Computed values

InSiTe3 (P-31m, trigonal); HSE06+D3; atomic volume 31.4 A^3/atom
Pt2W3Cr3 (R32, rhombohedral); LDA (remark: doubtful: it includes the strain energy of another functional's geometry); formation energy per atom -0.01 eV atom⁻¹
SnGeTe3 (Ima2, orthorhombic), In_Sn center, 1 in 6; LDA; DOS within ~0.4 eV of EF 0.363 states/eV per atom
Mn2HfP2, film with its surfaces parallel to the (100) planes, about 8 Å thick (on the ordered crystal's own axes), with Fe for the outermost Mn; r2SCAN (remark: doubtful); DOS within ~0.2 eV of EF 0.659 states/eV per atom; spin polarization around the Fermi energy -5.66 %; maximum local spin moment 1.757 μB